At the PBEsol level, polar orthorhombic (Pca21) ZrO2 ((111) film, ε_xx = ε_yy = 0%) (remark: not checked against measurements) shows a mean static permittivity (at fixed strain) of 26.3, a static permittivity normal to the film (at fixed strain) of 26.4, a mean optical permittivity of 5.52, a static permittivity along the long axis a (at fixed strain) of 22.6, a static permittivity along b (at fixed strain) of 29.0 and a static permittivity along the polar axis c (at fixed strain) of 27.4.